First-principles data

crystal & system & method & remark & mean bond distance of the stretching bonds [Å] \\
\hline
pristine Mo(110) slab & band of the antisymmetric C-H stretch of CH3 bonded to N (2 modes per cell) at the reacting site before the step NMe2* → MeN=CH2* + H* (earlier: NMe2 is adsorbed alone), A$_{cell}$ = 1.1 nm² & rev-vdW-DF2 & - & 1.107 \\
α-cristobalite SiO$_2$(101) slab bearing 4.9 single silanols (≡Si-OH) per square nanometer of surface & band of the Si-O stretch of OH bonded to Si (mixed with the symmetric N-C stretch of CH3 bonded to N; the higher in wavenumber of 2 such; one mode per cell) at the reacting site before the step O-Mo(NMe2)3* → O-MoH(NMe2)2* + MeN=CH2 (earlier: Mo(NMe2)4 binds at O-H and loses NMe2 as HNMe2), A$_{cell}$ = 1.6 nm² & rev-vdW-DF2 & - & 1.629 \\
amorphous InGaZnO$_4$ with 6.9 OH/nm² & band of the symmetric C-H stretch of CH3 bonded to N (2 modes per cell) at the reacting site before the step O-H* + O-SiMe2(NMe2)* → (O)2SiMe2* + HNMe2 (earlier: SiMe2(NMe2)2 binds at O-H and loses NMe2 as HNMe2), A$_{cell}$ = 1.2 nm² & rev-vdW-DF2 & one small patch, and a learned potential made the glass & 1.107 \\
β-phase Si$_3$N$_4$ (0001) surface with areal densities of 6.0 NH$_2$/nm² and 6.0 NH/nm² & band of the antisymmetric Si-N stretch of NH bonded to two Si (one mode per cell) at the reacting site after the step Ru(dmbd)(CO)3 → Ru(dmbd)(CO)2* + CO (dmbd = 2,3-dimethylbutadiene), A$_{cell}$ = 1.5 nm² & rev-vdW-DF2 & the product may have lower forms & 1.718 \\